PBEsol predicts that Cr3Co2SiN [Fd-3m] has a ΔEf of -0.48 eV per atom.

r2SCAN gives InAlS2 [I4/mcm] a ΔEf of -0.93 eV per atom.

r2SCAN predicts that Co2Sn3Te3 [R-3] has a ΔEf of -0.18 eV per atom.

r2SCAN+D4 gives Pt2SbTe2 [P63/mmc] a ΔEf of -0.42 eV per atom.

r2SCAN predicts that L12 PtAu3 has a ΔEf of 0.03 eV per atom.

r2SCAN+rVV10 gives Pb7Sb2F20 [Imm2] a ΔEf of -2.56 eV per atom.

HSE06+D3 predicts that InSb3S6 [Cmc21] has a ΔEf of -0.30 eV per atom.

HSE06+D3 predicts that SeS2 [P-3m1] has a ΔEf of 0.37 eV per atom.

r2SCAN gives ordered BeSn0.5Si0.5P2 [P-4m2] a ΔEf of -0.34 eV per atom.

r2SCAN+rVV10 gives (NO)2(B2F7)(BF4) [C2] a ΔEf of -2.25 eV per atom.

r2SCAN+rVV10 predicts that HgGa2SiSb4 [I-42m] has a ΔEf of -0.04 eV per atom.

r2SCAN predicts that Cu3SeS2 [Imm2] has a ΔEf of -0.26 eV per atom.

r2SCAN predicts that Y3AlGeSi4 [I41md] has a ΔEf of -0.57 eV per atom.

r2SCAN predicts that ordered CuGa0.5Al0.5O2 [P-3m1] has a ΔEf of -1.89 eV per atom.

r2SCAN gives gamma-Sb2O3 a ΔEf of -1.37 eV per atom. In the lab, Sb4O6 (senarmontite, Fd-3m) shows a formation enthalpy of -344.3 kcal/mol, or -1.493 eV/atom (298 K).

r2SCAN gives Sc3HfTiN5 [R3m] a ΔEf of -2.10 eV per atom.

r2SCAN gives AuVO3 [Imma] a ΔEf of -1.68 eV per atom.

r2SCAN+U gives Ba4SrFeRu2O12 [P4] a ΔEf of -2.32 eV per atom.

r2SCAN+rVV10 gives Li8Cu3HgGe4 [P-43m] a ΔEf of -0.32 eV per atom.

r2SCAN gives Ba3Al8SnTe16 [C2] a ΔEf of -0.92 eV per atom.

r2SCAN predicts that Li2BeCl4 [Pnma] has a ΔEf of -1.90 eV per atom. Measurements on Li2BeCl4 (phase not stated) find a formation enthalpy of -1320 kJ/mol (298 K).

r2SCAN predicts that Si3H4 [P3] has a ΔEf of 0.06 eV per atom.

r2SCAN predicts that Hf2S [P63/mmc] has a ΔEf of -1.19 eV per atom.

r2SCAN predicts that MgCo2 [P63/mmc] has a ΔEf of 0.01 eV per atom.

r2SCAN+rVV10 predicts that Ga2Te3 [I-42d] has a ΔEf of -0.37 eV per atom. As measured, Ga2Te3 (α, F-43m) has a formation enthalpy of -239 kJ/mol.

r2SCAN gives ordered RuGe0.75Si0.25 [R3] (ISPIN = 1) a ΔEf of -0.35 eV per atom.

r2SCAN predicts that ordered HfSn0.5Ge0.5O4 [I-42m] has a ΔEf of -2.75 eV per atom.

r2SCAN gives Pt2TiO6 [Pbcn] a ΔEf of -1.49 eV per atom.

HSE06+D3 gives Ga3W2Se7 [P-6] a ΔEf of -0.63 eV per atom.

r2SCAN+U+rVV10 predicts that SrCu2O3 [Cmmm] has a ΔEf of -1.59 eV per atom.

r2SCAN gives Mg2Mn(CN2)3 [C2/m] a ΔEf of -0.60 eV per atom.

r2SCAN+U predicts that MnPtRh2O6 [R3] has a ΔEf of -1.09 eV per atom.